Calculated properties

Compound; Symmetry; System; Functional; Remark; Result
AlAg2NaF6; Fm-3m; -; PET-MAD-S 1.6 (machine-learned potential); -; "longitudinal speed of sound in a polycrystal 4.524 km/s; transverse speed of sound in a polycrystal 2.273 km/s; elastic Debye temperature 329.0 K"
Ta6PdGa; Pm-3; -; PET-OMat-S (machine-learned potential); -; "longitudinal speed of sound in a polycrystal 4.260 km/s; transverse speed of sound in a polycrystal 2.178 km/s; elastic Debye temperature 280.1 K"
HgAgCr4Se8; F-43m; -; PET-OMat-S (machine-learned potential); -; "longitudinal speed of sound in a polycrystal 3.834 km/s; transverse speed of sound in a polycrystal 1.786 km/s; elastic Debye temperature 212.2 K"
PtMn5; Cmmm; -; GGA-PBEsol; -; "longitudinal speed of sound in a polycrystal 5.793 km/s; transverse speed of sound in a polycrystal 3.570 km/s; elastic Debye temperature 516.8 K"
PbPtTi; F-43m; -; EAM (force field); -; "longitudinal speed of sound in a polycrystal 3.348 km/s; transverse speed of sound in a polycrystal 1.016 km/s; elastic Debye temperature 120.2 K"
Ru2MoAl7Co; Cm; -; GGA-PBEsol; -; "longitudinal speed of sound in a polycrystal 6.539 km/s; transverse speed of sound in a polycrystal 3.430 km/s; elastic Debye temperature 475.4 K"
Ru2MnY2; Immm; -; GGA-PBEsol; -; "longitudinal speed of sound in a polycrystal 4.519 km/s; transverse speed of sound in a polycrystal 2.089 km/s; elastic Debye temperature 262.4 K"
AlB2-type manganese diboride; -; -; r²SCAN; "not the ground state; doubtful"; longitudinal speed of sound in a polycrystal 7.518 km/s
Zn2As2O7 (zinc pyroarsenate); P-1; -; GGA-PBEsol; -; "longitudinal speed of sound in a polycrystal 5.687 km/s; transverse speed of sound in a polycrystal 2.606 km/s; elastic Debye temperature 381.7 K"
Ba4Al6O12Te; I-43m; -; MACE-MPA-0 (machine-learned potential); -; "longitudinal speed of sound in a polycrystal 6.011 km/s; transverse speed of sound in a polycrystal 3.254 km/s; elastic Debye temperature 398.8 K"
SnHf6Si; Pm-3; in the Hf6WSi lattice; PET-OMAD-S (machine-learned potential); -; "longitudinal speed of sound in a polycrystal 3.873 km/s; transverse speed of sound in a polycrystal 1.993 km/s; elastic Debye temperature 247.1 K"
zinc-blende FeN; F-43m; -; SevenNet-0 (machine-learned potential); -; "longitudinal speed of sound in a polycrystal 6.798 km/s; transverse speed of sound in a polycrystal 2.092 km/s; elastic Debye temperature 335.4 K"